First-principles data

Within r2SCAN+rVV10, HfCl4 adsorbed on a full inhibitor layer of diethyl sulfide (bound by Et2S → C2H5S* + C2H5*; 2.7 per nm²), less one molecule per cell, on clean W(110) (1.48 nm² cell) is found to have a shortest distance from the molecule's Hf to the surface's W of 2.87 Å.